Calculations on an O atom (in C4O4W; bonded to C, and to Ru of the surface; O-C 1.19 Å, O-surface Ru 2.29 Å) of reacted W(CO)6 (split into C4O4W (on Al and Ru) and 2 × CO (on Ru)) on clean (110) surface of RuAl (areal coverage of 1.00 per square nanometer) with PBEsol ΔSCF on r²SCAN+rVV10 geometries (remark: its lab check passed, but had no case like this; other products may be lower) yield a core-level O 1s binding energy (from the Fermi level, calibrated to one measured line) of 531.78 eV.

With r²SCAN ΔSCF on r²SCAN+rVV10 geometries, we obtain for an O atom (in C10H12HfLaO3; bonded to H and Hf; accepting an H bond from O) of the adsorbed product of the step Hf-O-H* + LaCp3 → Hf-O-La(C5H5)2* + CpH (earlier: HfCl4 binds at O-H and loses Cl as HCl, then H2O replaces the grafted group's Cl with OH, releasing HCl (three times)) on α-cristobalite SiO2(101) slab with single (Q3) silanols at a coverage of 4.9 nm⁻² (areal coverage of 0.61 per square nanometer) (remark: its lab check passed, but had no case like this; the product may have lower forms) a core-level O 1s binding energy (from the vacuum level of the adsorbate-free surface, calibrated to one measured line) of 537.66 eV, a core-level O 1s binding-energy shift (relative to the substrate's own line) of -0.31 eV, an initial-state part of the O 1s shift (relative to the substrate's own line) of -0.19 eV and a final-state (screening) part of the O 1s shift (relative to the substrate's own line) of -0.12 eV.

Calculations on an O atom (in C3H7AlO; bonded to C and Al) of the adsorbed product of the step O-H* + O-AlMe(OiPr)* → (O)2Al(OiPr)* + CH4 (earlier: AlMe2(OiPr) monomer binds at O-H and loses Me as CH4) on hydroxyl-terminated α-Al2O3(0001) at a bridging OH coverage of 15.3 nm⁻² (areal coverage of 0.73 per square nanometer) with PBEsol ΔSCF on r²SCAN+rVV10 geometries (remark: its lab check passed, but had no case like this; the product may have lower forms) yield a core-level O 1s binding energy (from the vacuum level of the adsorbate-free surface, calibrated to one measured line) of 535.49 eV and a core-level O 1s binding-energy shift (relative to the substrate's own line) of 1.14 eV.

Calculations on an O atom (bonded to 2 O) of intact adsorbed O3 on O-covered Ir(111) (0.25 ML, fcc sites, 2×2) (areal coverage of 0.98 per square nanometer) with r²SCAN ΔSCF on r²SCAN+rVV10 geometries (remark: at best metastable, as a reacted form is lower) yield a core-level O 1s binding energy (from the Fermi level, calibrated to one measured line) of 532.61 eV.

Calculations on an O atom (bonded to H and C, and to Hf of the surface) of intact adsorbed iPrOH on amorphous HfO2 with 6.7 OH groups/nm² (areal coverage of 0.84 per square nanometer) with r²SCAN ΔSCF on r²SCAN+rVV10 geometries (remark: its lab check passed, but had no case like this; one small patch, and a learned potential made the glass) yield a core-level O 1s binding energy (from the vacuum level of the adsorbate-free surface, calibrated to one measured line) of 537.83 eV, a core-level O 1s binding-energy shift (relative to the substrate's own line) of 3.48 eV, an initial-state part of the O 1s shift (relative to the substrate's own line) of 2.13 eV and a final-state (screening) part of the O 1s shift (relative to the substrate's own line) of 1.35 eV.

With PBEsol ΔSCF on r²SCAN+rVV10 geometries, we obtain for a surface O atom (bonded to H and Zn, and to Mo of the adsorbate; 0.7 Å above the adsorbate-free surface's top heavy atom) beside the adsorbed product of the step O-H* + MoO2Cl2 → O-MoO2Cl* + HCl on (0001)-oriented wurtzite-phase ZnO, surface-hydroxylated to 5.6 bridging OH groups/nm² (areal coverage of 0.92 per square nanometer) (remark: its lab check passed, but had no case like this; the slab has an unscreened polarization field; the slab's own field lowers the top's lines by roughly 0.2 eV against the substrate's; the product may have lower forms) a core-level O 1s binding energy (from the vacuum level of the adsorbate-free surface, calibrated to one measured line) of 535.49 eV and a core-level O 1s binding-energy shift (relative to the substrate's own line) of 1.97 eV.

With LAK ΔSCF on r²SCAN geometries, we obtain for an O atom (bonded to 3 Hf at 2.04 to 2.21 Å; 3.1 Å from the defect's centre; 4.3 Å into the monoclinic HfO2(001) from the electrode's outer plane) at Al on Hf's site (2.8 Å into the monoclinic HfO2(001) from the electrode's outer plane) in a stack of monoclinic HfO2(001) film with Ti3AlC(001) top and bottom electrodes (remark: atoms' shifts narrowly missed their lab check; one small model of the interface; the stack's own moments are left out; the oxide's binding energies are probably too high) a core-level O 1s binding energy (from the Fermi level, calibrated to one measured line) of 531.30 eV.

Calculations on an O atom (bonded to Mo; one of 2 alike) of gaseous dichlorodioxomolybdenum (MoO2Cl2) (free molecule) with HSE06 ΔSCF on r²SCAN+rVV10 geometries (remark: its lab check passed, but lacked some of these elements) yield a core-level O 1s binding energy (from the vacuum level, calibrated to one measured line) of 538.44 eV and a core-level O 1s binding-energy shift (relative to O bonded to 2 H in gaseous H2O) of -1.46 eV.

With r²SCAN ΔSCF on r²SCAN+rVV10 geometries, we obtain for an O atom (in C4H12HfO4; bonded to C and Hf, and to Si of the surface; one of 2 alike) of reacted Hf(OMe)4 (turned into C4H12Cl2HfO4 (with Cl2 from the slab, on Si)) on chlorine-passivated Si(100)-2×1 surface with a single Cl on every dimer atom (areal coverage of 0.85 per square nanometer) (remark: its lab check passed, but had no case like this; other products may be lower) a core-level O 1s binding energy (from the vacuum level of the adsorbate-free surface, calibrated to one measured line) of 537.91 eV.

Calculations on an O atom (in ClMoO2; bonded to Mo) of reacted MoO2Cl2 (split into ClMoO2 (on Ga and O) and Cl (on Zn)) on clean amorphous InGaZnO4 surface (areal coverage of 0.86 per square nanometer) with PBEsol ΔSCF on r²SCAN+rVV10 geometries (remark: its lab check passed, but had no case like this; one small patch, and a learned potential made the glass; other products may be lower; less sure, as electrons probably drifted into a level that the hole pulls down) yield a core-level O 1s binding energy (from the vacuum level of the adsorbate-free surface, calibrated to one measured line) of 537.69 eV and a core-level O 1s binding-energy shift (relative to the substrate's own line) of 1.60 eV.

Calculations on an O atom (bonded to 2 Si at 1.60 to 1.63 Å with an angle of 156°; 2.5 Å from the defect's centre; 4.5 Å into the amorphous SiO2 from the electrode's outer plane) at F on O's site (2.1 Å into the amorphous SiO2 from the electrode's outer plane) in a stack of a-HfO2/a-SiO2 MIM structure (TiN(001) electrodes, added O dose of 1.7 × 10¹⁴ atoms/cm²) with LAK ΔSCF on r²SCAN geometries (remark: atoms' shifts narrowly missed their lab check; one small model of the interface; the oxide's binding energies are probably too high) yield a core-level O 1s binding energy (from the Fermi level, calibrated to one measured line) of 533.36 eV.

Calculations on an O atom (bonded to N, and to W of the surface) of intact adsorbed NO on uncovered (110) face of tungsten (areal coverage of 0.88 per square nanometer) with PBEsol ΔSCF on r²SCAN+rVV10 geometries (remark: its lab check passed, but had no case like this; at best metastable, as a reacted form is lower) yield a core-level O 1s binding energy (from the Fermi level, calibrated to one measured line) of 530.99 eV.

With PBEsol ΔSCF on r²SCAN+rVV10 geometries, we obtain for a surface O atom (bonded to 3 Mo, and to Ti of the adsorbate; 0.2 Å above the adsorbate-free surface's top heavy atom; one of 2 alike) beside the adsorbed product of the step TiCl4 → TiCl3* + Cl* on 0.5 ML O(3-fold hollow)/Mo(110)-(2×1) (areal coverage of 0.89 per square nanometer) (remark: its lab check passed, but had no case like this; the product may have lower forms) a core-level O 1s binding energy (from the Fermi level, calibrated to one measured line) of 531.16 eV.

Calculations on an O atom (bonded to C and Pt; one of 4 alike) of gaseous bis(acetylacetonato)platinum (Pt(acac)2) (free molecule) with PBEsol ΔSCF on r²SCAN+rVV10 geometries (remark: its lab check passed, but lacked some of these elements) yield a core-level O 1s binding energy (from the vacuum level, calibrated to one measured line) of 537.56 eV and a core-level O 1s binding-energy shift (relative to O bonded to 2 H in gaseous H2O) of -2.34 eV.

Calculations on an O atom (in ClMoO2; bonded to Mo, and to Si of the surface) of reacted MoO2Cl2 (split into ClMoO2 (on Ge and Si) and Cl (on Si)) on bare Si0.5Ge0.5(100), with buckled dimers (p(2×2)) (coverage 0.82 per nm²) with HSE06 ΔSCF on r²SCAN+rVV10 geometries (remark: its lab check passed, but had no case like this; one random arrangement of the alloy; other products may be lower; less sure, as electrons probably drifted into a level that the hole pulls down) yield a core-level O 1s binding energy (from the vacuum level of the adsorbate-free surface, calibrated to one measured line) of 535.88 eV.

Calculations on a surface O atom (bonded to 2 Zr; accepting an H bond from O; 0.3 Å below the surface's top heavy atom; one of 4 alike) of hydroxylated monoclinic ZrO2(001) surface (7.5 bridging OH/nm²) with HSE06 ΔSCF on r²SCAN+rVV10 geometries (remark: its lab check passed, but had no case like this) yield a core-level O 1s binding energy (from the vacuum level, calibrated to one measured line) of 534.55 eV and a core-level O 1s binding-energy shift (relative to the substrate's own line) of -0.50 eV.

With RPBE ΔSCF on r²SCAN+rVV10 geometries, we obtain for an O atom (bonded to C and Si; one of 3 alike) of gaseous trimethoxy(propyl)silane (Si(nPr)(OMe)3) (free molecule) a core-level O 1s binding energy (from the vacuum level, calibrated to one measured line) of 537.66 eV and a core-level O 1s binding-energy shift (relative to O bonded to 2 H in gaseous H2O) of -2.24 eV.

With RPBE ΔSCF on r²SCAN+rVV10 geometries, we obtain for an O atom (bonded to C, and to 2 Ru of the surface) of intact adsorbed MeCHO on bare Ru(0001) (coverage 0.99 per nm²) (remark: at best metastable, as a reacted form is lower) a core-level O 1s binding energy (from the Fermi level, calibrated to one measured line) of 530.97 eV.

Calculations on an O atom (in OH; bonded to H, and to Si of the surface; accepting an H bond from N) of reacted H2O (split into OH (on Si) and H (on N)) on amorphous Si3N4 with 4.3 F and 4.3 NH per nm² (areal coverage of 0.86 per square nanometer) with r²SCAN ΔSCF on r²SCAN+rVV10 geometries (remark: its lab check passed, but had no case like this; one small patch, and a learned potential made the glass; the surface is metastable, as it has a lower form; other products may be lower) yield a core-level O 1s binding energy (from the vacuum level of the adsorbate-free surface, calibrated to one measured line) of 538.64 eV.

Calculations on an O atom (in CO; bonded to C) of reacted Cr(CO)6 (split into C5CrO5 (on Al and Ni) and CO (on Ni)) on clean (110) surface of NiAl (areal coverage of 1.08 per square nanometer) with PBEsol ΔSCF on r²SCAN+rVV10 geometries (remark: its lab check passed, but had no case like this; other products may be lower) yield a core-level O 1s binding energy (from the Fermi level, calibrated to one measured line) of 532.37 eV.

Calculations on an O atom (bonded to 1 Ti at 1.79 Å and 1 Hf at 1.99 Å with an angle of 148°; bonded to the added Ti; 4.2 Å into the monoclinic HfO2(010) from the electrode's outer plane) at Ti on Hf's site (3.3 Å into the monoclinic HfO2(010) from the electrode's outer plane) in a stack of TiN(001)/m-HfO2(010)/TiN(001) stack with r²SCAN ΔSCF (remark: atoms' shifts narrowly missed their lab check; one small model of the interface; the stack has a lower, rebuilt form; includes a wider rearrangement of the stack; the oxide's binding energies are probably too high) yield a core-level O 1s binding energy (from the Fermi level, calibrated to one measured line) of 530.94 eV.

With LAK ΔSCF on r²SCAN geometries, we obtain for the mean line of the regular O atoms 3 to 5.5 Å from the metal in the amorphous SiO2 in a stack of Pt(111)/a-SiO2/Pt(111) (remark: one small model of the interface; the stack has a lower, rebuilt form; the oxide's binding energies are probably too high) a core-level O 1s binding energy (from the Fermi level, calibrated to one measured line) of 532.20 eV.

With r²SCAN ΔSCF on r²SCAN+rVV10 geometries, we obtain for an O atom (bonded to C) of gaseous formaldehyde (HCHO) (free molecule) a core-level O 1s binding energy (from the vacuum level, calibrated to one measured line) of 539.44 eV, a core-level O 1s binding-energy shift (relative to O bonded to 2 H in gaseous H2O) of -0.45 eV, an initial-state part of the O 1s shift (relative to O bonded to 2 H in gaseous H2O) of 0.47 eV and a final-state (screening) part of the O 1s shift (relative to O bonded to 2 H in gaseous H2O) of -0.92 eV.